Computed values

monoclinic zirconia, N_O center, charge 0, spin 1/2, on the O site with 3 Zr at a mean 2.09 Å, about C1 symmetry, nucleus: Zr with 6 O at 2.07 to 2.28 Å and 1 N at 2.12 Å, 2.12 Å from the atom with the most spin by DD-PBE0 on HSE06 geometries (remark: this charge is never the stable one) → ⁹¹Zr quadrupole coupling constant CQ -22.3 MHz, Voronoi spin population of the atom 0.005 electrons
HfZrO4 [Pc], vacancy of Zr, polar orthorhombic phase, Hf and Zr in alternate (001) planes, charge -3, spin 1/2, about C1 symmetry, nucleus: Zr with 7 O at 2.03 to 2.28 Å, 3.2 Å from the atom with the most spin by DD-PBE0 on HSE06 geometries (remark: this charge is never the stable one) → ⁹¹Zr quadrupole coupling constant CQ -20.1 MHz, Voronoi spin population of the atom -0.003 electrons
zircon (ZrSiO4), Vac_O center, charge -1, spin 1/2, about Cs symmetry, nucleus: Zr with 7 O at 2.11 to 2.29 Å, 3.56 Å from the atom with the most spin by HSE06 (remark: not checked against measurements) → ⁹¹Zr quadrupole coupling constant CQ -35.8 MHz, EFG asymmetry parameter η 0.45